Simulation summary

r²SCAN run on LiScSe2 in P-3m1, #164 finished: density = 3.85 g cm⁻³, cohesive energy = 4.41 eV per atom, density of states at the Fermi level = 0.206 per eV per atom
r²SCAN run on L12 NbRu3 finished: density = 11.33 g cm⁻³, cohesive energy = 6.48 eV per atom, density of states at the Fermi level = 1.03 per eV per atom
r2SCAN+rVV10, for the best-conducting or the mean polarisation run on In2Te in I4/mmm, #139 finished: lowest plasmon resonance energy (max-conductivity or avg. polarization) = 12.93 eV
r2SCAN, of the electrons alone run on CsCu2I3 in Cmcm finished: refractive index anisotropy (Δn) = 0.077, index of refraction (n) = 2.049
r²SCAN run on Cl6NbRb in F-43m, #216, temperature: 600, doping: 21 finished: electron conductivity effective mass at n = 10²¹ cm⁻³ and 600 K = 3.38 mₑ, n-type Fermi surface complexity factor Nv*K* (10²¹ cm⁻³, 600 K) = 1.5, maximum n-type power factor along the best axis at 600 K (τ = 10 fs) = 30.5 μW/(cm K²), hole transport effective mass at 600 K and a carrier density of 10²¹ cm⁻³ = 2.72 mₑ, complexity factor Nv*K* for p-type doping of 10²¹ carriers/cm³ at 600 K = 2.3, (S²σ)_max for hole doping along the highest-PF axis (CRTA, τ = 10 fs, T = 600 K) = 40.2 μW/(cm K²)
r²SCAN run on AlGaNa2O8Si2 in P21, #4 finished: theoretical bandgap = 4.87 eV
r²SCAN run on GdRhSnH2 in P63/mmc finished: formation energy per atom = -0.64 eV per atom
r2SCAN with independent particles and HSE06's gap, at long wavelengths run on K3P4F3 in P2/m, gap: HSE06, wavelength: 589, thickness: 500 finished: index of refraction n(λ → ∞) at the independent-particle level = 2.36, long-wavelength birefringence in the independent-particle approximation = 0.509